Computed values

PET-MAD-S 1.6 (machine-learned potential) predicts that GaAl₂Sb₃ in P3m1 (remark: without LO-TO splitting) has a highest optical phonon frequency at Γ of 323 1/cm.